Computed values

| formula | space group | system | functional | result |
|---|---|---|---|---|
| Ag6SiSO8 | No. 141 | - | HISS | computed HOMO-LUMO gap 1.501 eV |
| Ba3Mn2WO9 | No. 164 | Pt at the Mn position (Pt(Mn)), site fraction 1/4 | DFT (LDA) | computed HOMO-LUMO gap 0.107 eV |
| InBr | No. 63 | Cd at the In position (Cd(In)), site fraction 1/12 | DFT (PBEsol) | computed HOMO-LUMO gap 0.000 eV |
| PbPoMnO6 | No. 149 | neutral O self-interstitial (O(i)), 27-site supercell | hybrid DFT (HSE06) | computed HOMO-LUMO gap 1.044 eV; net μ_spin per cell 11 μB; largest on-site spin moment 2.926 μB |
| In4Ga4As3Sb5 | Pmm2 | neutral As vacancy (site 2 of 3), 32-atom cell | DFT (r2SCAN) | computed HOMO-LUMO gap 0.000 eV |
| Ag2CdSnSe4 | No. 6 | Cl at the Se position (Cl(Se)) (site 1 of 4), 6.25% Cl doping | hybrid DFT (HSE06) | computed HOMO-LUMO gap 0.000 eV |
| Cd6HgTe7 | No. 160 | neutral vacant Cd site (Va(Cd)) (site 5 of 6), 42-site supercell | DFT (PBEsol) | computed HOMO-LUMO gap 0.000 eV |
| Ga5SiP2As3Sb | P1 | close pair | DFT (PBEsol) | computed HOMO-LUMO gap 0.000 eV |